Task: estimate the r2SCAN+rVV10//rev-vdW-DF2 result for CH3* on C6H6-precovered Mo(110), 1.7 C6H6 nm⁻² (slab area 1.75 × 10⁻¹⁴ cm² per cell) (remark: the same calculation in rev-vdW-DF2 missed its lab check on clean surfaces).
Answer: adsorption energy (negative if bound) -2.57 eV

Task: estimate the r2SCAN+rVV10 result for a C atom (in C11H10Co2O5; bonded to O and 2 Co) of the adsorbed product of the step CCTBA → CO* + C11H10Co2O5* (CCTBA dissociates at its Co-C bond) on bare TiN (100) substrate (adsorbate coverage of 0.86 per nm²) (remark: the product may have lower forms).
Answer: bond length C-O 1.21 Å, shortest bond length C-Co 1.83 Å, longest bond length C-Co 1.89 Å and height above the adsorbate-free surface's top heavy atom 2.6 Å

Task: estimate the PBEsol ΔSCF on r2SCAN+rVV10 geometries result for a surface N atom (bonded to 4 Ta, and to Al of the adsorbate; 0.3 Å above the adsorbate-free surface's top heavy atom) beside intact adsorbed AlMe2(OiPr) on bare cubic TaN(100), distorted (coverage 0.65 per nm²) (remark: its lab check passed, but had no case like this; the thin slab distorts; the surface is metastable, as it has a lower form; the slab is probably too thin, so it may be 0.4 eV off).
Answer: core-level N 1s binding energy (from the Fermi level, calibrated to one measured line) 397.93 eV and core-level N 1s binding-energy shift (relative to the substrate's own line) -0.71 eV

Q: What does LAK with a full core hole on r2SCAN geometries give for an O atom (neighbours Zn at 1.93 Å (which has 4 O), Zn at 1.98 Å (4 O), Zn at 1.99 Å (4 O), Zn at 2.00 Å (4 O)) in amorphous phase of In-Ga-Zn-O with 1:3:2 cation stoichiometry (quenched, defect-free, sample ID 7, 1 eV broadening applied, energy calibrant: measured ZnO peak) (remark: such values missed their lab check; a learned potential made the glass)?
A: The onset of the O K-edge absorption (where the cross-section reaches 0.25 Mb) is 532.08 eV, the centroid of the O K-edge absorption (over 528 to 548 eV) is 538.55 eV, the peak energy of the O K-edge absorption (1st of 3 peaks) is 534.1 eV, the peak energy of the O K-edge absorption (2nd of 3 peaks) is 537.8 eV and the peak energy of the O K-edge absorption (3rd of 3 peaks) is 542.9 eV.

Task: estimate the HSE06 result for V_Si + 4 H near the HfSiO4/Si(001) interface (d = 3.1 Å into Si, interface 1: upper Si(001)/HfSiO4) (remark: one site in one model; shallow levels aren't counted).
Answer: stable charge across the gap of Si 0.00 e

Q: What does ωB97M-V//ωB97X-D3(BJ) give for the gas-phase dissociation MoCl5(py)⁻ → MoCl5⁻ + pyridine (py: pyridine) (remark: not checked against measurements; far from the other functionals)?
A: The dissociation energy at 0 K is 0.76 eV.

Q: What does HSE06 give for the W–vacancy complex (WHf–VO) in ordered Hf0.5Zr0.5O2 (Pc) (polar orthorhombic phase, Hf and Zr in alternate (001) planes, charge 0, spin 1, on the O site with 2 Hf and 2 Zr at a mean 2.19 Å, about C1 symmetry, nucleus: Zr with 7 O at 2.04 to 2.29 Å, 3.46 Å from the atom with the most spin) (remark: hardly checked against measurements for such a metal; the isotropic part is numerically unsure by about 3 MHz; the isotropic part lacks core polarization)?
A: The isotropic ⁹¹Zr hyperfine coupling a is -5.60 MHz.

Q: What does HSE06 give for interstitial oxygen near the interface between amorphous Hf0.5Zr0.5O2 and the underlying amorphous SiO2 (4.0 Å from interface 1 inside amorphous Hf0.5Zr0.5O2, coordinated by 3 Hf + 1 O in the +2 charge state and by 1 Hf + 1 Si in the -2 state) (remark: one site in one model; includes a wider rearrangement of the stack; the defect moves or rebonds away from this site; not converged with the cell's size; its depth differs with its charge; this method missed its lab check)?
A: The effective correlation energy U (charge 0) is 1.99 eV and the effective correlation energy U (charge -1) is -1.07 eV.

Task: estimate the HSE06 ΔSCF on r2SCAN geometries result for a Zn atom (with a share of the trapped electrons; neighbours O at 1.98 and 1.99 Å; nearest metal In at 2.55 Å; 5.41 Å from the defect) at interstitial H (charge -1; as a hydroxyl; nearest metals Ga at 2.5 Å, In at 2.7 Å, Ga at 2.7 Å, In at 2.9 Å and Ga at 3.1 Å) in amorphous phase of In-Ga-Zn-O with 3:1:1 cation stoichiometry (remark: not checked against measurements; a learned potential made the glass; it may ionize in a larger cell; metals trap two of the electrons, and in HSE06 such forms are almost never as stable as charge +1; includes a lasting rearrangement of the glass; without the cell's charged background, about 0.2 eV higher per unit of positive charge).
Answer: core-level Zn 2p binding-energy shift (relative to its element's mean in the defect-free film) 0.18 eV

Q: What does r2SCAN ΔSCF on r2SCAN+rVV10 geometries give for a Cl atom (bonded to B, and to Hf of the surface) of intact adsorbed BCl3 on OH-terminated m-HfO2(001) (7.6 bridging OH nm⁻²) (adsorbate coverage of 0.95 per nm²) (remark: its lab check passed, but had no case like this)?
A: The core-level Cl 2p3/2 binding energy (from the vacuum level of the adsorbate-free surface, calibrated to one measured line) is 204.38 eV.

Task: estimate the LDA on r2SCAN+rVV10 geometries result for a shorted capacitor of polar (Pca21) Hf0.5Zr0.5O2 (111) between Pt(111) electrodes (6 cation planes thick, ordered alloy, fcc Pt strained to fit the film, abrupt single-domain model, polarization counted from cubic fluorite, with 1/2 O added and 1/2 H added for each outermost cation at its top interface) (remark: not checked against measurements; an electrode reconstructed; such voltages were far off in lab checks, mostly with the wrong sign).
Answer: built-in voltage (top electron barrier minus bottom, at zero displacement field) 0.40 V

Task: estimate the rev-vdW-DF2 result for the transition state for diffusion of F into the Ni-terminated δ-Ni2Si(100) surface (axes b < a < c, the most weakly bound atom of an adsorbed layer of 9.6 F atoms/nm² (5 per cell), with the others left on the surface, between its most stable site on the surface and that up to 2.15 Å deep) (remark: the layer reconstructs the surface, and other reconstructions may be lower; the saddle leads to a state with another adatom moved).
Answer: height of F above the clean surface's top atoms -1.70 Å, distance from F to the nearest Ni 2.23 Å, distance from F to the nearest Si 2.30 Å, distance from F to the nearest other F of the layer 3.92 Å and Bader charge of F -0.75 e

Task: estimate the r2SCAN+rVV10 result for a top Y atom (originally bonded to 5 O) carrying 3 Cl and 2 NMe3 (the surface has 3 H on its O atoms) on bare bixbyite-type Y2O3(111) (periodic surface cell, 1.94 nm² in area) (remark: a state may be metastable).
Answer: Bader charge of the Y atom 2.16 e, total Bader charge of the ligands -2.36 e, outward displacement of the Y atom 2.25 Å, length of the Y atom's shortest bond to the surface 2.02 Å and number of the Y atom's remaining bonds to the surface 1

Task: estimate the GGA-PBEsol result for a 6-atom Re cluster on bare β-Si3N4(0001) (lowest form found, unreacted with the surface) (remark: the same calculation in r2SCAN+rVV10 missed its lab check; the surface is metastable, as it has a lower form).
Answer: binding energy per atom against isolated adatoms (positive if bound) 0.68 eV, energy to detach one atom as an isolated adatom 1.20 eV, energy per atom relative to the bulk metal 1.77 eV, binding energy per atom against free atoms (positive if bound) 7.01 eV and energy to split into adsorbed clusters of 3 and 3 atoms -1.71 eV

Task: estimate the r2SCAN on HSE06 geometries result for Al-site Tc (TcAl) in aluminium nitride (AlN) (charge -1, spin 5/2, about C3v symmetry, nucleus: Tc with 4 N at 2.14 to 2.15 Å, part of the defect and with the most spin).
Answer: net spin on the atom (in its Voronoi cell) 3.695 electrons

Q: What does DD-RSH-CAM give for Ti-site Pd (PdTi) in tetragonal lead(II) titanate (P4mm)?
A: The zero phonon line (hole capture at charge -3) is 2.12 eV, the relaxation energy (hole capture at charge -3) is 1.26 eV, the mean phonon energy (hole capture at charge -3) is 46 meV, the classical barrier to nonradiative capture (hole capture at charge -3) is 0.15 eV, the emission peak if radiative (hole capture at charge -3) is 0.86 eV and the emission width at 300 K (hole capture at charge -3) is 0.67 eV.